DD-RSH-CAM gives Sn on Cd's site in Mg3CdTe4 (P-43m) (an ordered alloy) a shortest Sn–Te separation, defect charge +2 of 2.76 Å, an off-center displacement of Sn (charge state +2) of 0.01 Å, a shortest Sn–Te separation, defect charge +1 of 2.89 Å, an off-center displacement of Sn (charge state +1) of 0.02 Å, a shortest Sn–Te separation, defect charge 0 of 3.04 Å and an off-center displacement of Sn (charge state 0) of 0.04 Å.